MgZnO2 (space group P3m1, #156), (0001) biaxial strain, ε = +3.6%; DFT (PBE); volume: 12.6 Å³/atom
Si3C2Ge (space group Cm), at 3 GPa; DFT (PBEsol); volume: 12.8 Å³/atom
O3-type NaCrO2; MACE-MPA-0 (machine-learned potential) (remark: not the ground state); volume: 10.9 Å³/atom
SnSeN2S (space group I-4m2, #119); PET-OMat-S (machine-learned potential); volume: 15.9 Å³/atom
Cd6S2SeTe3 (space group Cm, #8), (001) biaxial strain, ε = +1%; PET-MAD-S 1.6 (machine-learned potential); volume: 30.8 Å³/atom
V5CN4 (space group R-3m, #166), (11-20) biaxial strain, ε = -2%; DFT (PBEsol); volume: 8.3 Å³/atom
Sn2Si4C5Ge (space group P3m1, #156), (10-10) biaxial strain, ε = +2.4%; SevenNet-0 (machine-learned potential); volume: 14.3 Å³/atom
ruarsite (RuAsS); DFT (PBEsol); volume: 15.9 Å³/atom